Computed values

| Compound | Symmetry | Functional | Remark | Average distance from the P site to its 6 nearest neighbors [Å] |
|---|---|---|---|---|
| monoclinic NbPO₅ (niobium oxide phosphate) | Cc | DFT-PBE | doubtful: the cell's symmetry or starting geometry may have kept it from a lower structure | 1.882 |
| monoclinic BaSrP₄O₁₂ | P2/m | DFT-PBEsol | - | 1.722 |
| monoclinic Ge₄P₂BrI | Cm | DFT-PBEsol | - | 2.664 |